{"compound": "BaSrZr2O6", "space_group": "Amm2, no. 38", "system": "(001) biaxial strain, ε = +4.5%", "method": "HSE06@PBE", "calculated band gap [eV]": 4.6}